an optimally tuned hybrid (PBE-based) run on M-type lutetium tantalate (C2/c, no. 15) finished: optimally tuned short-range exact-exchange fraction = 26.1 %, WF spread Ω for the orbital used to tune the hybrid = 1.07 Å²
an optimally tuned hybrid (PBE-based) run on CdAlGeN3 (Cc, no. 9) finished: optimally tuned short-range exact-exchange fraction = 20.7 %, WF spread Ω for the orbital used to tune the hybrid = 1.60 Å²